[DFT-r2SCAN] zirconium rhenium boride (ZrRe2B3) [Cmcm, orthorhombic]: calculated density = 12.54 g/cm3, cohesive energy = 6.96 eV atom⁻¹, density of states at the Fermi level = 0.37 per eV per atom
[DFT-r2SCAN] manganese osmium oxide (Mn2Os2O7) [I4_122, tetragonal]: calculated density = 8.01 g/cm3, decomposition energy (negative if stable) = 147 meV/atom, cohesive energy = 5.28 eV atom⁻¹
[DFT-r2SCAN] CuPtFeCrW4 [Pma2, orthorhombic]: calculated density = 15.65 g/cm3, decomposition energy (negative if stable) = 88 meV/atom, cohesive energy = 6.23 eV atom⁻¹, density of states at the Fermi level = 0.50 per eV per atom
[DFT-r2SCAN] tetragonal scheelite BVO [I4_1/a, tetragonal]: calculated density = 7.06 g/cm3, decomposition energy (negative if stable) = -61 meV/atom, cohesive energy = 5.17 eV atom⁻¹ [experiment: BiVO4 (pucherite, Pbcn): density 6.63 g/cm³ (calculated from unit cell, X-ray)]
[r²SCAN+rVV10] Al2CuSbO6 [P-1, triclinic]: calculated density = 5.50 g/cm3, decomposition energy (negative if stable) = 64 meV/atom, cohesive energy = 5.45 eV atom⁻¹
[DFT-r2SCAN] hafnium silicide (HfSi3) [I4/mmm, tetragonal]: calculated density = 6.25 g/cm3, decomposition energy (negative if stable) = 272 meV/atom, cohesive energy = 5.25 eV atom⁻¹, density of states at the Fermi level = 0.33 per eV per atom
[DFT-r2SCAN] magnesium iron hydride (Mg5Fe3H20) [I-4m2, tetragonal]: calculated density = 2.63 g/cm3, decomposition energy (negative if stable) = 45 meV/atom, cohesive energy = 2.69 eV atom⁻¹
[DFT-r2SCAN] RaTl2GeTe4 [P2_1/c, monoclinic]: calculated density = 6.46 g/cm3, decomposition energy (negative if stable) = 14 meV/atom, cohesive energy = 3.01 eV atom⁻¹